La2Ag3Sn6 (I4mm) | PET-OMat-S (machine-learned potential) | average volume per atom 26.4 Å³ per atom